Crystal & Symmetry & Method & Energy of formation [eV/atom] \\
\hline
orthorhombic LaYO3 & Pnma & r2SCAN+rVV10 & -3.8 \\
ZrGa2 & Imma & r2SCAN & -0.6 \\
Sr3Rh3Zn & Cmcm & r2SCAN+rVV10 & -0.3 \\
Ra$_{4}$Sb$_{3}$ & I-43d, cubic & PBEsol & -0.9 \\